At the r2SCAN+rVV10 level, monoclinic tantalum triselenide (TaSe3) (P2_1/m) shows a nearest neighbours (Se–Se) of 2.39 Å and a nearest neighbours (Ta–Se) of 2.62 Å.